DFT results

Calculations on Sc3Ge2 (space group Pmma) with r2SCAN yield a cell volume per atom of 20 Å³/atom.